Simulation summary

Au₄MnHf (P4/mmm, No. 123), (101) surface plane, 9.6 Å film; BLYP (remark: doubtful: it includes the strain energy of another functional's geometry); E_surf 1.22 J m-2
triclinic CaGe₂O₅, Re dopant on a Ca site, 1 in 4; r2SCAN (remark: doubtful); largest local magnetic moment (spin contribution) 1.800 μB
nickel diantimonide (NiSb₂) (Pa3̄, No. 205), neutral B interstitial, 24-atom cell, Ni-rich; LDA (remark: doubtful: it includes the strain energy of another functional's geometry); ΔEf 1.48 eV
Y3MoC3 (Cmcm); PET-MAD-S 1.6 (machine-learned potential); VRH shear modulus G 50.71 GPa; Young's modulus (Voigt–Reuss–Hill average) 130.4 GPa; Hill-averaged Poisson ratio 0.285
NbTlBa₂O₆ (I4/m, No. 87), Hg dopant on a Tl site, 1 in 4; r2SCAN; substitution energy 2.25 eV
Ba2AgPd3Zn4 (C222); HSE06; near-Fermi-level density of states (DOS, window half-width ≈ 0.4 eV) 0.364 states/eV per atom
L12 Pd₃Fe, Mn dopant on a Fe site, 1 in 8; r2SCAN (remark: doubtful: it includes the strain energy of another functional's geometry); substitution energy -1.02 eV
caesium arsenide (Cs₃As) (P6₃cm, No. 185), S dopant on an As site, 1 in 6; SG4; substitution energy -1.38 eV